Calculations on SiH2Br2 adsorbed on Mo(321) with optB88-vdW//rev-vdW-DF2 (remark: the same calculation in rev-vdW-DF2 missed its lab check on binding energies; some starts fell apart, so it may be short-lived) yield a harmonic free energy of adsorption at 10 Pa (200 °C) of 0.16 eV, a harmonic free energy of adsorption at 10 Pa (300 °C) of 0.40 eV and a harmonic free energy of adsorption at 10 Pa (400 °C) of 0.65 eV.

Calculations on SiHBr₃ on Si-terminated TaSi₂(101̄2) with optB88-vdW//rev-vdW-DF2 (remark: the same calculation in rev-vdW-DF2 missed its lab check on binding energies) yield a harmonic free energy of adsorption at 10 Pa (200 °C) of 0.67 eV, a harmonic free energy of adsorption at 10 Pa (300 °C) of 0.93 eV and a harmonic free energy of adsorption at 10 Pa (400 °C) of 1.18 eV.

With r²SCAN+rVV10//rev-vdW-DF2, we obtain for HN(CH₃)₂/PtSi(011), Si-terminated, axes b < a < c (remark: the same calculation in rev-vdW-DF2 missed its lab check on binding energies) a harmonic free energy of adsorption at 10 Pa (200 °C) of -0.60 eV, a harmonic free energy of adsorption at 10 Pa (300 °C) of -0.35 eV and a harmonic free energy of adsorption at 10 Pa (400 °C) of -0.09 eV.

With RPBE//rev-vdW-DF2, we obtain for CH₃NCH₂ adsorption on Si-terminated MnP-type RhSi(011), axes ordered b < a < c (remark: the same calculation in rev-vdW-DF2 missed its lab check on binding energies) a harmonic free energy of adsorption at 10 Pa (200 °C) of 0.52 eV, a harmonic free energy of adsorption at 10 Pa (300 °C) of 0.77 eV and a harmonic free energy of adsorption at 10 Pa (400 °C) of 1.01 eV.

Calculations on SiF4 adsorbed on Si-terminated tetragonal WSi2(112) with optB88-vdW//rev-vdW-DF2 (remark: the same calculation in rev-vdW-DF2 missed its lab check on binding energies) yield a harmonic free energy of adsorption at 10 Pa (200 °C) of 0.79 eV, a harmonic free energy of adsorption at 10 Pa (300 °C) of 1.00 eV and a harmonic free energy of adsorption at 10 Pa (400 °C) of 1.20 eV.

With rev-vdW-DF2, we obtain for AlBrCl2 adsorbed on Al-terminated Al3Ti(110) (remark: this method missed its lab check on binding energies) a harmonic free energy of adsorption at 10 Pa (200 °C) of -0.80 eV, a harmonic free energy of adsorption at 10 Pa (300 °C) of -0.54 eV and a harmonic free energy of adsorption at 10 Pa (400 °C) of -0.28 eV.

With rev-vdW-DF2, we obtain for SiH3F adsorbed on Si-terminated C49-TiSi2(021) (axes a < c < b) (remark: this method missed its lab check on binding energies) a harmonic free energy of adsorption at 10 Pa (200 °C) of 0.77 eV, a harmonic free energy of adsorption at 10 Pa (300 °C) of 1.00 eV and a harmonic free energy of adsorption at 10 Pa (400 °C) of 1.22 eV.

Calculations on SiH₃Cl on Co/Si-terminated CoSi(100) with RPBE//rev-vdW-DF2 (remark: the same calculation in rev-vdW-DF2 missed its lab check on binding energies) yield a harmonic free energy of adsorption at 10 Pa (200 °C) of 0.50 eV, a harmonic free energy of adsorption at 10 Pa (300 °C) of 0.75 eV and a harmonic free energy of adsorption at 10 Pa (400 °C) of 1.00 eV.

Calculations on SiH4 adsorbed on Si-terminated IrSi(011) (axes b < a < c) with optB88-vdW//rev-vdW-DF2 (remark: the same calculation in rev-vdW-DF2 missed its lab check on binding energies; some starts fell apart, so it may be short-lived) yield a harmonic free energy of adsorption at 10 Pa (200 °C) of 0.66 eV, a harmonic free energy of adsorption at 10 Pa (300 °C) of 0.85 eV and a harmonic free energy of adsorption at 10 Pa (400 °C) of 1.02 eV.

Calculations on Al(CH3CH(CH2)CH3)2Cl adsorbed on Al/Sc-terminated Al3Sc(111) with optB88-vdW//rev-vdW-DF2 (remark: the same calculation in rev-vdW-DF2 missed its lab check on binding energies) yield a harmonic free energy of adsorption at 10 Pa (200 °C) of -0.54 eV, a harmonic free energy of adsorption at 10 Pa (300 °C) of -0.24 eV and a harmonic free energy of adsorption at 10 Pa (400 °C) of 0.06 eV.

With rev-vdW-DF2, we obtain for CH₃/Ru(101̄1) (remark: this method missed its lab check on binding energies) a harmonic free energy of adsorption at 10 Pa (200 °C) of -1.45 eV, a harmonic free energy of adsorption at 10 Pa (300 °C) of -1.20 eV and a harmonic free energy of adsorption at 10 Pa (400 °C) of -0.96 eV.

Calculations on SiI4 adsorbed on Si-terminated hexagonal MoSi2(10-11) with optB88-vdW//rev-vdW-DF2 (remark: the same calculation in rev-vdW-DF2 missed its lab check on binding energies) yield a harmonic free energy of adsorption at 10 Pa (200 °C) of 0.46 eV, a harmonic free energy of adsorption at 10 Pa (300 °C) of 0.72 eV and a harmonic free energy of adsorption at 10 Pa (400 °C) of 0.99 eV.

Calculations on CH₃NHCHCH₂/Rh(111) with RPBE//rev-vdW-DF2 (remark: the same calculation in rev-vdW-DF2 missed its lab check on binding energies) yield a harmonic free energy of adsorption at 10 Pa (200 °C) of 0.70 eV, a harmonic free energy of adsorption at 10 Pa (300 °C) of 0.99 eV and a harmonic free energy of adsorption at 10 Pa (400 °C) of 1.27 eV.

Calculations on Al(CH3)Cl2 adsorbed on Al/Co-terminated CoAl(110) with r²SCAN+rVV10//rev-vdW-DF2 (remark: the same calculation in rev-vdW-DF2 missed its lab check on binding energies; some starts fell apart, so it may be short-lived; the slab's lower magnetic state isn't used) yield a harmonic free energy of adsorption at 10 Pa (200 °C) of -0.60 eV, a harmonic free energy of adsorption at 10 Pa (300 °C) of -0.35 eV and a harmonic free energy of adsorption at 10 Pa (400 °C) of -0.09 eV.

Calculations on CH₃CH(CH₃)CH(CH₃)CH₃ on Al-terminated RuAl(100) with r²SCAN+rVV10//rev-vdW-DF2 (remark: the same calculation in rev-vdW-DF2 missed its lab check on binding energies) yield a harmonic free energy of adsorption at 10 Pa (200 °C) of 0.64 eV, a harmonic free energy of adsorption at 10 Pa (300 °C) of 0.87 eV and a harmonic free energy of adsorption at 10 Pa (400 °C) of 1.10 eV.

With optB88-vdW//rev-vdW-DF2, we obtain for AlF2I adsorbed on Al/Ni-terminated NiAl(110) (remark: the same calculation in rev-vdW-DF2 missed its lab check on binding energies; a bond is so stretched that an adsorbate may be little more than its pieces) a harmonic free energy of adsorption at 10 Pa (200 °C) of -0.71 eV, a harmonic free energy of adsorption at 10 Pa (300 °C) of -0.45 eV and a harmonic free energy of adsorption at 10 Pa (400 °C) of -0.19 eV.

Calculations on Ni(CH₂CHCH₂)₂ on Ni/Si-terminated NiSi(111) with optB88-vdW//rev-vdW-DF2 (remark: the same calculation in rev-vdW-DF2 missed its lab check on binding energies) yield a harmonic free energy of adsorption at 10 Pa (200 °C) of -1.82 eV, a harmonic free energy of adsorption at 10 Pa (300 °C) of -1.54 eV and a harmonic free energy of adsorption at 10 Pa (400 °C) of -1.25 eV.

With rev-vdW-DF2, we obtain for I2 adsorbed on Si-terminated CoSi2(111) (remark: this method missed its lab check on binding energies; some starts fell apart, so it may be short-lived) a harmonic free energy of adsorption at 10 Pa (200 °C) of 0.04 eV, a harmonic free energy of adsorption at 10 Pa (300 °C) of 0.27 eV and a harmonic free energy of adsorption at 10 Pa (400 °C) of 0.50 eV.

With RPBE//rev-vdW-DF2, we obtain for SiI2 adsorbed on Si-terminated ZrSi2(021) (axes c < a < b) (remark: the same calculation in rev-vdW-DF2 missed its lab check on binding energies) a harmonic free energy of adsorption at 10 Pa (200 °C) of -0.24 eV, a harmonic free energy of adsorption at 10 Pa (300 °C) of 0.03 eV and a harmonic free energy of adsorption at 10 Pa (400 °C) of 0.30 eV.

With r²SCAN+rVV10//rev-vdW-DF2, we obtain for Al(CH3CH(CH2)CH3)2Cp adsorbed on Al-terminated γ-TiAl(110) (remark: the same calculation in rev-vdW-DF2 missed its lab check on binding energies; some starts fell apart, so it may be short-lived; the slab's lower magnetic state isn't used) a harmonic free energy of adsorption at 10 Pa (200 °C) of 0.60 eV, a harmonic free energy of adsorption at 10 Pa (300 °C) of 0.91 eV and a harmonic free energy of adsorption at 10 Pa (400 °C) of 1.23 eV.

Calculations on SiBr₂ adsorbed on the Si-terminated TiSi(210) surface (b < c < a) with optB88-vdW//rev-vdW-DF2 (remark: the same calculation in rev-vdW-DF2 missed its lab check on binding energies) yield a harmonic free energy of adsorption at 10 Pa (200 °C) of -1.32 eV, a harmonic free energy of adsorption at 10 Pa (300 °C) of -1.06 eV and a harmonic free energy of adsorption at 10 Pa (400 °C) of -0.80 eV.

Calculations on NiO/Ni(111) with r²SCAN+rVV10//rev-vdW-DF2 (remark: the same calculation in rev-vdW-DF2 missed its lab check on binding energies) yield a harmonic free energy of adsorption at 10 Pa (200 °C) of -3.32 eV, a harmonic free energy of adsorption at 10 Pa (300 °C) of -3.06 eV and a harmonic free energy of adsorption at 10 Pa (400 °C) of -2.81 eV.

Calculations on HCN* on the Mo/N-terminated β-Mo₂N(001) surface with r²SCAN+rVV10//rev-vdW-DF2 (remark: the same calculation in rev-vdW-DF2 missed its lab check on binding energies) yield a harmonic free energy of adsorption at 10 Pa (200 °C) of -1.35 eV, a harmonic free energy of adsorption at 10 Pa (300 °C) of -1.10 eV and a harmonic free energy of adsorption at 10 Pa (400 °C) of -0.84 eV.

With r²SCAN+rVV10//rev-vdW-DF2, we obtain for NH3 adsorbed on W(110) (remark: the same calculation in rev-vdW-DF2 missed its lab check on binding energies) a harmonic free energy of adsorption at 10 Pa (200 °C) of -0.20 eV, a harmonic free energy of adsorption at 10 Pa (300 °C) of 0.02 eV and a harmonic free energy of adsorption at 10 Pa (400 °C) of 0.24 eV.